Calculated properties

r2SCAN with HSE06 band edges predicts that Mg on Si's site in beta-Si3N4 (space group P63/m) (remark: further charges may be stable) has a transition level above valence band (-1/-2) of 1.61 eV and a transition level below conduction band (-1/-2) of 4.15 eV.
CCSD(T) embedded in RPA+ predicts that N interstitial migration in zinc-blende GaAs (net charge 0, unpaired electrons: 1) (remark: The program warned of gap_may_close and lost_moment; The region's orbitals weren't clearly set apart from the rest in both structures, so the two regions may not be alike; The program warned of embedding_orbital_count_uncertain, gap_may_close and lost_moment) has a migration barrier (in all three dimensions) of 1.22 eV.
HSE06 predicts that a N vacancy in zinc vanadium nitride (Zn2VN3) (space group Cmc21) (8b site (0.15, 0.18, 0.39)) has a transition level above valence band (+2/+1) of 0.93 eV, a transition level below conduction band (+2/+1) of 1.41 eV, a transition level above valence band (+1/0) of 1.56 eV and a transition level below conduction band (+1/0) of 0.79 eV.
r²SCAN predicts that dilute-limit Sn incorporation in type-I clathrate Ba4Si23 (remark: it replaces Ba) has a heat of solution at saturation of -0.42 eV and a change of volume of -7.5 Å³ per solute atom.
r2SCAN+rVV10 gives a Tm(OH)2Cl(10-1) slab (space group P21/m) (O-terminated, with H beneath) an outer atoms move out from slab middle (O) of 0.00 Å.
r2SCAN with HSE06 band edges predicts that a substitutional vanadium impurity at the Dy site in Dy2OS2 (space group P21/c) (4e site (0.08, 0.14, 0.32)) has an emission width at 300 K (hole capture at charge -1) of 0.53 eV.
HSE06 gives a substitutional F impurity at the S site in scandium indium sulfide (ScInS2) (space group R-3m) a transition level above valence band (+1/0) of 0.83 eV and a transition level below conduction band (+1/0) of 0.00 eV.
r2SCAN with HSE06 band edges predicts that a substitutional Li impurity at the Sr site in strontium calcium oxide (SrCaO2) (space group I41/amd) (remark: further charges may be stable) has a zero phonon line (electron capture at charge 0) of 4.07 eV, a relaxation energy (electron capture at charge 0) of 0.98 eV, a mean phonon energy (electron capture at charge 0) of 46 meV, a lower bound on the Huang Rhys factor (electron capture at charge 0) of 21.5, a classical barrier to nonradiative capture (electron capture at charge 0) of 2.43 eV and an emission peak if radiative (electron capture at charge 0) of 3.09 eV.